DFT results

With PBEsol, we obtain for a monovacancy neighboring a H interstitial in cubic Al (aluminum) in Fm-3m (remark: not checked against measurements) a formation energy relative to the most stable H site of 0.43 eV.
Calculations on a monovacancy neighboring a H interstitial in cubic Cu (copper) in Fm-3m with r²SCAN (remark: not checked against measurements) yield a formation energy relative to the most stable H site of 0.91 eV.